BiIn₂WO₈ (Cmmm, #65) was studied in r²SCAN, where its unscreened Drude plasma frequency ħω_p equals 2.87 eV, its lowest unscreened intraband plasma energy over electric-field directions equals 0.09 eV, its lowest plasmon frequency equals 1.38 eV, its interband absorption onset energy equals 1.77 eV, its spectral width of the transmission window above the plasmon equals 0.40 eV and its α_s (opaque sample) equals 73 %.